Calculated properties

According to transition-state theory on r²SCAN+rVV10, one NH3 molecule in Si46N32C26H28 model of a-SiCN:H at 21 at% H (at one cell's bottleneck, in a ring of 7 Si, 2 C and 5 N atoms, centred 1.33 Å from the nearest atom of the undisturbed glass, closest contact H to H 1.70 Å) (remark: not checked against measurements; the glass is a bond-switching model; bonds of the glass change; for the intact gas, which may also react with the glass; counted from a lower form of the glass; a lower path may be missing; uncertain by an order of magnitude or more; a real film may be far more permeable) has a log10 P at 200 °C for that cell (dilute-gas permeability P in mol/(m·s·Pa)) of -44.3 and a log10 P at 400 °C for that cell (dilute-gas permeability P in mol/(m·s·Pa)) of -35.7.

According to HSE06, C_i near the Al2O3/4H-SiC(0001) interface (5.4 Å deep on the 4H-SiC side of interface 2, C-face 4H-SiC(000-1)/Al2O3, 1 C + 2 Si bonds at q = +2, 4 Si bonds at q = -2) (remark: one site in one model; its depth differs with its charge; this method missed its lab check) has a defect level (0/-1) above E_V of a-Al2O3 of 5.18 eV and an E_CBM(a-Al2O3) − ε(0/-1) of 0.26 eV.

According to optB86b-vdW on r²SCAN geometries, Re incorporated on the Al sublattice in platinum dialuminide (PtAl2) in Fm-3m, No. 225 (remark: not checked against measurements) has a solution energy of Re relative to bulk Re and bulk Al of 2.86 eV.

At the ωB97M-V/SMD//B3LYP-D4 level, the OH⁻-driven aqueous cleavage of the Si-N bond in the Si-rich SiN_x model cluster Si(SiH3)2(NH2)-NHSiH3 (with 3 extra explicit water molecules and 1 M etchant, via an associative route) (remark: this method missed its lab check) shows a G(reactant complex) − G(separated reactants) at 25 °C of 27.4 kJ mol⁻¹, a Gibbs energy of activation Δ‡G for TS1 measured from the isolated reactants (formation of the Si-O bond, 25 °C) of 42.9 kJ mol⁻¹, a Gibbs free energy of the first intermediate (adduct) relative to the separated reactants at 25 °C of 14.8 kJ mol⁻¹, a ΔG of TS2 vs. separated reactants (H transfer, 25 °C) of 37.0 kJ mol⁻¹, a free energy of intermediate 2 (an adduct) with respect to the isolated reactants at 25 °C of 12.8 kJ mol⁻¹ and a Gibbs free energy of TS3 (Si-O bond formation) relative to the separated reactants at 25 °C of 54.0 kJ mol⁻¹.

At the rev-vdW-DF2 level, CH2N adsorbed on Al/Cu-terminated θ-CuAl2(101) shows a Bader net charge Q_ads of -2.27 e, a change in work function due to adsorption of one adsorbate per 1.41 nm² of -0.14 eV and a highest harmonic wavenumber of the adsorbate of 2946 cm⁻¹.

At the r²SCAN+rVV10 level, ZrO2:Sn (Pca2₁, Sn on 6.25% of cation sites) ((001) epitaxial film, -2% biaxial strain, alloy modeled by one Zr30Sn2O64 SQS) (remark: not checked against measurements) shows a mean static dielectric constant at fixed strain of 23.0, a low-frequency dielectric constant along the growth direction at constant strain of 25.7, a ⟨ε_∞⟩ of 5.04, a clamped static relative permittivity along a (long axis) of 19.7, a static dielectric tensor component ε_22 at constant strain of 23.5 and a clamped static relative permittivity along the polar axis c of 25.7.

At the TASK on r²SCAN geometries level, MgZnO2 (space group 26, Pmc2₁) with an Ce concentration of 6.6×10²⁰ cm⁻³ on Mg sites (3.12% of them) (ordered-alloy model without spin-orbit coupling, periodic arrangement of neutral dopant atoms, undoped bulk r2SCAN cell dimensions) (remark: not checked against measurements) shows a mag. moment/dopant of 1.04 Bohr magnetons, a spin magnetic moment at the Ce site of 0.96 Bohr magnetons and a moment carried by the atoms neighbouring cerium of -0.05 Bohr magnetons.

At the HSE06 on r²SCAN geometries level, a Zn atom (bonded to 4 O; 3.63 Å from the defect) at an O vacancy (charge 0; the missing O was bonded to 4 Zn; nearest metals Zn at 1.6 Å, Zn at 1.8 Å, Zn at 1.8 Å, Zn at 2.9 Å and Zn at 3.1 Å) in a-InGaZnO (In:Ga:Zn = 1:3:6) (remark: such values missed their lab check; a learned potential made the glass) shows a ⁶⁷Zn quadrupolar coupling constant C_Q of -29.1 MHz.